Calculated properties

When Al3Ru2Nb (P4/mmm) is calculated with MS-PBEl, the density of states within about 0.2 eV of the Fermi level is 0.689 states/eV per atom.

When AlVBi2O6 (P4/mmm) is calculated with r²SCAN, the density of states within about 0.2 eV of the Fermi level is 0.237 states/eV per atom, the spin polarisation near the Fermi level is 83.68 % and the largest spin moment on one atom is 1.669 μB.

We ran WC on Au4Hf (I4/m) (on the lattice of TiAu4) and found that its density of states within about 0.2 eV of the Fermi level is 0.260 states/eV per atom.

When PtTe2 (P-3m1) (+1% biaxial strain in the (0001) plane) is calculated with OFR2, the density of states within about 0.2 eV of the Fermi level is 0.419 states/eV per atom, the energy relative to the unstrained cell is 2.553 meV/atom and the mean in-plane stress, positive in tension is 1.641 GPa.

When PdFe2Ti3 (P4/mmm) (+3% biaxial strain in the (001) plane) is calculated with LDA, the density of states within about 0.2 eV of the Fermi level is 0.916 states/eV per atom.

We ran BEEF-vdW on Cr5Mo3 (P4/mmm) and found that its density of states within about 0.2 eV of the Fermi level is 0.723 states/eV per atom.

When PbCr7 (I4/mmm) is calculated with AM05 (remark: doubtful), the density of states within about 0.2 eV of the Fermi level is 0.511 states/eV per atom, the spin polarisation near the Fermi level is -48.92 % and the largest spin moment on one atom is 1.782 μB.

We ran r²SCAN on cubic VCaO3 (on the lattice of SrVO3) and found that its density of states within about 0.2 eV of the Fermi level is 0.297 states/eV per atom, its spin polarisation near the Fermi level is 95.08 % and its largest spin moment on one atom is 0.884 μB.

When nickel monoaluminide (R-3m) is calculated with optB88-vdW, the density of states within about 0.2 eV of the Fermi level is 0.391 states/eV per atom and the mean Fermi velocity is 6.446 10⁵ m/s.

When PbAu3Ag (C2/c) is calculated with HSE (remark: doubtful), the density of states within about 0.2 eV of the Fermi level is 0.244 states/eV per atom.

We ran mBEEF on Au3Lu2Y (P4/mmm) and found that its density of states within about 0.2 eV of the Fermi level is 0.482 states/eV per atom.

When Sn2Pt2Y (I4/mmm) is calculated with v2-sregTM, the density of states within about 0.2 eV of the Fermi level is 0.500 states/eV per atom.

When ZnCu2CdSc4 (R-3m) (+0.75% biaxial strain in the (0001) plane) is calculated with BEEF-vdW, the density of states within about 0.2 eV of the Fermi level is 0.962 states/eV per atom.

We ran vdW-DF3-opt1 on Ag5ZrSc4 (P4/mmm) and found that its density of states within about 0.2 eV of the Fermi level is 0.946 states/eV per atom.

When Al3Rh5 (Cmmm) (+1% biaxial strain in the (001) plane) is calculated with SCAN+rVV10, the density of states within about 0.2 eV of the Fermi level is 0.518 states/eV per atom.

When La3B2C2As2 (C2/m) is calculated with LDA, the density of states within about 0.2 eV of the Fermi level is 0.291 states/eV per atom.

We ran LDA on Re2TiS4Se2 (P3m1) (at 2 GPa) and found that its density of states within about 0.2 eV of the Fermi level is 0.622 states/eV per atom.

We ran rVV10+SOC on UNBr (P4/nmm) (remark: doubtful) and found that its density of states within about 0.2 eV of the Fermi level is 1.007 states/eV per atom.

When InCuO (Cmme) is calculated with r²SCAN, the density of states within about 0.2 eV of the Fermi level is 0.112 states/eV per atom.

When Pd3Fe5Cr2 (P2/m) (+3.38% shear strain between [001] and [010]) is calculated with GGA-PBEsol (remark: doubtful), the density of states within about 0.2 eV of the Fermi level is 0.998 states/eV per atom, the spin polarisation near the Fermi level is -20.41 %, the largest spin moment on one atom is 2.858 μB, the energy relative to the unstrained cell is 3.547 meV/atom and the shear stress is 2.731 GPa.

When P2O2Se (I4/mmm) is calculated with vdW-DF-cx, the density of states within about 0.2 eV of the Fermi level is 0.143 states/eV per atom.

When Te3Se4 (C2/m) (at 3 GPa) is calculated with LDA (remark: doubtful: it relaxed to a cell whose proportions differ from the given one's by over 8%), the density of states within about 0.2 eV of the Fermi level is 0.444 states/eV per atom.

When Mn6GaGe (P4/mmm) (+2% biaxial strain in the (100) plane) is calculated with r²SCAN, the density of states within about 0.2 eV of the Fermi level is 0.744 states/eV per atom, the spin polarisation near the Fermi level is -5.85 %, the largest spin moment on one atom is 3.901 μB, the energy relative to the unstrained cell is 4.265 meV/atom and the mean in-plane stress, positive in tension is 2.257 GPa.

When indium monoantimonide (C2/m) is calculated with LDA, the density of states within about 0.2 eV of the Fermi level is 0.536 states/eV per atom and the mean Fermi velocity is 11.14 10⁵ m/s.

We ran r²SCAN-L on Cu4Ir3Ta3 (P3m1) and found that its density of states within about 0.2 eV of the Fermi level is 0.922 states/eV per atom.

We ran r²SCAN+D3(BJ)-ATM on Ga2Ca6O (Fm-3m) and found that its density of states within about 0.2 eV of the Fermi level is 1.019 states/eV per atom.

We ran LDA on BiIn2Cu (R3m) (+1.2% biaxial strain in the (0001) plane) and found that its density of states within about 0.2 eV of the Fermi level is 0.439 states/eV per atom and its mean Fermi velocity is 9.031 10⁵ m/s.

We ran rev-vdW-DF2 on niobium(IV) sulfide (P-6m2) (at 2 GPa) and found that its density of states within about 0.2 eV of the Fermi level is 0.897 states/eV per atom and its mean Fermi velocity is 2.541 10⁵ m/s.

We ran HSE on ZnTiLa2Sb2O2 (P-4m2) and found that its density of states within about 0.2 eV of the Fermi level is 0.417 states/eV per atom, its shear modulus (Hill average) is 37.49 GPa, its Young's modulus (Hill average) is 95.95 GPa, its elastic constant C11 is 142.2 GPa, its elastic constant C12 is 47.95 GPa and its elastic constant C13 is 51.39 GPa.

When Al2Cu2AgNi3 (Pmmm) is calculated with r²SCAN+rVV10, the density of states within about 0.2 eV of the Fermi level is 0.337 states/eV per atom.

When WLa2 (I4/mmm) is calculated with HSE03, the density of states within about 0.2 eV of the Fermi level is 1.100 states/eV per atom and the mean Fermi velocity is 3.652 10⁵ m/s.

When AlNb4GeC2 (P-6m2) is calculated with GGA-PBEsol, the density of states within about 0.2 eV of the Fermi level is 0.374 states/eV per atom, the shear modulus (Hill average) is 108.5 GPa, the Young's modulus (Hill average) is 274.0 GPa, the elastic constant C11 is 306.9 GPa, the elastic constant C12 is 115.7 GPa and the elastic constant C13 is 151.6 GPa.